| Formula | Symmetry | System | Method | Remark | Result |
|---|---|---|---|---|---|
| cubic tantalum carbide | No. 225 | Ru randomly substituted for Ta, 12.0 per 100 lattice sites, or 24% of the Ta sites, atoms at rest, averaged over directions | PBEsol + Kubo-Greenwood | not checked against measurements | residual resistivity ρ0 202 μΩ cm; specific residual resistivity of the defects ρ0/c 17 μΩ cm per % of sites |
| IrAl | Pm-3m | randomly placed Ir vacancies, 2.8 per 100 lattice sites, or 6% of the Ir sites, atoms at rest, averaged over directions | PBEsol + Kubo-Greenwood | not checked against measurements; over 15% unsure, as the sampled cells differ; the extrapolation to zero broadening is over 20% unsure; spin-orbit coupling, which is left out, would probably raise it | residual resistivity ρ0 24.2 μΩ cm; specific residual resistivity of the defects ρ0/c 8.6 μΩ cm per % of sites |
| hexagonal cobalt | No. 194 | P randomly substituted for Co, 12.0 per 100 lattice sites, begun with parallel moments, atoms at rest, averaged over directions, two spin channels in parallel | r2SCAN + Kubo-Greenwood on PBEsol geometries | not checked against measurements; spin mixing could raise it; this functional tends to overestimate metals' moments | residual resistivity ρ0 93.9 μΩ cm; specific residual resistivity of the defects ρ0/c 7.8 μΩ cm per % of sites |
| orthorhombic ruthenium silicide (Ru2Si) | No. 62 | randomly distributed Si vacancies, 6.2 per 100 lattice sites, or 19% of the Si sites, atoms at rest, averaged over directions | PBEsol + Kubo-Greenwood | not checked against measurements; many defects may have changed form on relaxing; a cell changed shape, which a film might not allow; not fully relaxed | residual resistivity ρ0 124 μΩ cm; specific residual resistivity of the defects ρ0/c 20 μΩ cm per % of sites |
| cubic intermetallic PdAl | No. 198 | site-exchange disorder, long-range order parameter 0.00, where 1 is ordered and 0 random, atoms at rest, averaged over directions | r2SCAN + Kubo-Greenwood on PBEsol geometries | not checked against measurements; the lattice partly rebuilt itself on relaxing; a cell changed shape, which a film might not allow | residual resistivity ρ0 116 μΩ cm |
| TaSi2 | P6222 | randomly placed Si atoms on Ta sites, 5.8 per 100 lattice sites, or 17% of the Ta sites, atoms at rest, averaged over directions | r2SCAN + Kubo-Greenwood on PBEsol geometries | not checked against measurements; many defects may have changed form on relaxing | residual resistivity ρ0 170 μΩ cm; specific residual resistivity of the defects ρ0/c 29 μΩ cm per % of sites |
| trigonal intermetallic Pt2Al3 | No. 164 | Pt randomly substituted for Al, 6.0 per 100 lattice sites, or 10% of the Al sites, atoms at rest, averaged over directions | LDA + Kubo-Greenwood on PBEsol geometries | not checked against measurements; spin-orbit coupling, which is left out, would probably raise it | residual resistivity ρ0 65.6 μΩ cm; specific residual resistivity of the defects ρ0/c 11 μΩ cm per % of sites |
| amorphous Cu80O20 | - | melt-quenched, atoms at rest | r2SCAN + Kubo-Greenwood on PBEsol geometries | this method missed its lab check on glasses; a learned potential made the glass | residual resistivity 279 μΩ cm |
| cubic nickel monoaluminide | No. 221 | randomly distributed C interstitials, 6.1 per 100 lattice sites, begun on the site that a learned potential chose, atoms at rest, averaged over directions | r2SCAN + Kubo-Greenwood on PBEsol geometries | not checked against measurements; the interstitials may not be on their most stable site; another site could change it twofold or more; many interstitials left their starting site | residual resistivity ρ0 89.9 μΩ cm; specific residual resistivity of the defects ρ0/c 15 μΩ cm per % of sites |
| cubic lithium aluminide | No. 227 | randomly distributed Al vacancies, 6.2 per 100 lattice sites, or 12% of the Al sites, atoms at rest, averaged over directions | r2SCAN + Kubo-Greenwood on PBEsol geometries | not checked against measurements; many defects may have changed form on relaxing | residual resistivity ρ0 127 μΩ cm; specific residual resistivity of the defects ρ0/c 20 μΩ cm per % of sites |
| orthorhombic rhodium silicide (Rh2Si) | No. 62 | Si randomly substituted for Rh, 6.2 per 100 lattice sites, or 9% of the Rh sites, atoms at rest, averaged over directions | LDA + Kubo-Greenwood on PBEsol geometries | not checked against measurements; the perfect host distorts too | residual resistivity ρ0 162 μΩ cm; specific residual resistivity of the defects ρ0/c 26 μΩ cm per % of sites |
| AuAl | P21/m | randomly placed Au atoms on Al sites, 6.0 per 100 lattice sites, or 12% of the Al sites, atoms at rest, averaged over directions | PBEsol + Kubo-Greenwood | not checked against measurements; the perfect host distorts too; a cell changed shape, which a film might not allow | residual resistivity ρ0 26.7 μΩ cm; specific residual resistivity of the defects ρ0/c 4.5 μΩ cm per % of sites |
| cubic nickel disilicide | No. 225 | Si randomly substituted for Ni, 12.1 per 100 lattice sites, or 36% of the Ni sites, atoms at rest, averaged over directions | LDA + Kubo-Greenwood on PBEsol geometries | not checked against measurements; the lattice partly rebuilt itself on relaxing; a cell changed shape, which a film might not allow | residual resistivity ρ0 108 μΩ cm; specific residual resistivity of the defects ρ0/c 8.9 μΩ cm per % of sites |
| hexagonal tantalum nitride | No. 187 | H randomly substituted for N, 11.8 per 100 lattice sites, or 24% of the N sites, atoms at rest, averaged over directions | LDA + Kubo-Greenwood on PBEsol geometries | not checked against measurements; unreliable and perhaps mostly an artifact, as the method gives even the perfect crystal a sizable resistivity; the host has few or slow carriers, so it may be off severalfold; many defects may have changed form on relaxing; not fully relaxed | residual resistivity ρ0 384 μΩ cm; specific residual resistivity of the defects ρ0/c 33 μΩ cm per % of sites |
| trigonal ditantalum nitride | No. 164 | W randomly substituted for Ta, 12.1 per 100 lattice sites, or 18% of the Ta sites, atoms at rest, averaged over directions | r2SCAN + Kubo-Greenwood on PBEsol geometries | not checked against measurements; a cell changed shape, which a film might not allow | residual resistivity ρ0 32.5 μΩ cm; specific residual resistivity of the defects ρ0/c 2.7 μΩ cm per % of sites |
| tetragonal titanium aluminide | No. 123 | randomly distributed Al vacancies, 5.9 per 100 lattice sites, or 12% of the Al sites, atoms at rest, averaged over directions | LDA + Kubo-Greenwood on PBEsol geometries | not checked against measurements | residual resistivity ρ0 41.9 μΩ cm; specific residual resistivity of the defects ρ0/c 7.1 μΩ cm per % of sites |
| cubic ruthenium aluminide | No. 221 | Cl randomly substituted for Ru, 6.1 per 100 lattice sites, or 12% of the Ru sites, atoms at rest, averaged over directions | LDA + Kubo-Greenwood on PBEsol geometries | not checked against measurements; many defects may have changed form on relaxing | residual resistivity ρ0 127 μΩ cm; specific residual resistivity of the defects ρ0/c 21 μΩ cm per % of sites |
| RhAl | Pm-3m | randomly placed Rh vacancies, 2.8 per 100 lattice sites, or 6% of the Rh sites, atoms at rest, averaged over directions | PBEsol + Kubo-Greenwood | not checked against measurements; the extrapolation to zero broadening is over 20% unsure | residual resistivity ρ0 35.4 μΩ cm; specific residual resistivity of the defects ρ0/c 13 μΩ cm per % of sites |
| orthorhombic intermetallic ZrAl | No. 63 | site-exchange disorder, long-range order parameter 0.75, where 1 is ordered and 0 random, atoms at rest, averaged over directions | r2SCAN + Kubo-Greenwood on PBEsol geometries | not checked against measurements; a cell changed shape, which a film might not allow | residual resistivity ρ0 171 μΩ cm |
| cubic scandium trialuminide | No. 221 | randomly distributed Al vacancies, 5.8 per 100 lattice sites, or 8% of the Al sites, atoms at rest, averaged over directions | PBEsol + Kubo-Greenwood | not checked against measurements | residual resistivity ρ0 68.7 μΩ cm; specific residual resistivity of the defects ρ0/c 12 μΩ cm per % of sites |
| trigonal intermetallic Ni2Al3 | No. 164 | randomly distributed O interstitials, 3.0 per 100 lattice sites, begun on the site that a DFT search chose, atoms at rest, averaged over directions | PBEsol + Kubo-Greenwood | not checked against measurements; the interstitials may not be on their most stable site; another site could change it twofold or more; many interstitials left their starting site | residual resistivity ρ0 48.8 μΩ cm; specific residual resistivity of the defects ρ0/c 16 μΩ cm per % of sites |
| tetragonal tungsten disilicide | No. 139 | randomly distributed N interstitials, 3.2 per 100 lattice sites, atoms at rest, averaged over directions | r2SCAN + Kubo-Greenwood on PBEsol geometries | not checked against measurements; over 15% unsure, as the sampled cells differ; the extrapolation to zero broadening is over 20% unsure; the cells have too few levels near the Fermi level for a sure extrapolation; the host has few or slow carriers, so it may be off severalfold | residual resistivity ρ0 233 μΩ cm; specific residual resistivity of the defects ρ0/c 73 μΩ cm per % of sites |
| orthorhombic titanium disilicide | No. 63 | Si randomly substituted for Ti, 3.0 per 100 lattice sites, or 9% of the Ti sites, atoms at rest, averaged over directions | LDA + Kubo-Greenwood on PBEsol geometries | not checked against measurements; many defects may have changed form on relaxing | residual resistivity ρ0 92.1 μΩ cm; specific residual resistivity of the defects ρ0/c 30 μΩ cm per % of sites |
| amorphous Ta36Al54N10 (a-Ta36Al54N10) | - | melt-quenched, atoms at rest | r2SCAN + Kubo-Greenwood on PBEsol geometries | this method missed its lab check on glasses; a learned potential made the glass | residual resistivity 201 μΩ cm |
| hexagonal niobium disilicide | No. 180 | randomly distributed O interstitials, 12.2 per 100 lattice sites, atoms at rest, averaged over directions | LDA + Kubo-Greenwood on PBEsol geometries | not checked against measurements | residual resistivity ρ0 280 μΩ cm; specific residual resistivity of the defects ρ0/c 23 μΩ cm per % of sites |
| Ta2Si | I4/mcm | randomly placed Ta vacancies, 6.2 per 100 lattice sites, or 9% of the Ta sites, atoms at rest, averaged over directions | r2SCAN + Kubo-Greenwood on PBEsol geometries | not checked against measurements; spin-orbit coupling, which is left out, would probably raise it | residual resistivity ρ0 134 μΩ cm; specific residual resistivity of the defects ρ0/c 22 μΩ cm per % of sites |
| amorphous Pd2Si | - | melt-quenched, atoms at rest | LDA + Kubo-Greenwood on PBEsol geometries | the same calculation in r2SCAN missed its lab check on glasses; a learned potential made the glass | residual resistivity 156 μΩ cm |
| tetragonal intermetallic Ru2Al3 | No. 139 | randomly distributed Al vacancies, 6.0 per 100 lattice sites, or 10% of the Al sites, atoms at rest, averaged over directions | r2SCAN + Kubo-Greenwood on PBEsol geometries | not checked against measurements | residual resistivity ρ0 99.2 μΩ cm; specific residual resistivity of the defects ρ0/c 17 μΩ cm per % of sites |
| Al3Ti | I4/mmm | randomly placed interstitial O atoms, D022 structure, 6.2 per 100 lattice sites, atoms at rest, averaged over directions | LDA + Kubo-Greenwood on PBEsol geometries | not checked against measurements | residual resistivity ρ0 98.9 μΩ cm; specific residual resistivity of the defects ρ0/c 16 μΩ cm per % of sites |
| Mo2N | I41/amd | randomly placed Mo vacancies, 6.2 per 100 lattice sites, or 9% of the Mo sites, atoms at rest, averaged over directions | LDA + Kubo-Greenwood on PBEsol geometries | not checked against measurements; the perfect host distorts too; even the perfect host changes shape in PBEsol, so it may not keep this structure | residual resistivity ρ0 138 μΩ cm; specific residual resistivity of the defects ρ0/c 22 μΩ cm per % of sites |
| amorphous FeSi2 (a-FeSi2) | - | melt-quenched, begun with parallel moments, atoms at rest, two spin channels in parallel | LDA + Kubo-Greenwood on PBEsol geometries | the same calculation in PBEsol missed its lab check on glasses; spin mixing could raise it; the true value may be far higher, owing to localization; it may even be an insulator; such Si-rich glasses come out far too low; functionals differ widely on it; a learned potential made the glass | residual resistivity 744 μΩ cm |
| orthorhombic dinickel silicide | No. 62 | randomly distributed Si vacancies, 3.1 per 100 lattice sites, or 9% of the Si sites, atoms at rest, averaged over directions | LDA + Kubo-Greenwood on PBEsol geometries | not checked against measurements; the extrapolation to zero broadening is over 20% unsure | residual resistivity ρ0 60.5 μΩ cm; specific residual resistivity of the defects ρ0/c 19 μΩ cm per % of sites |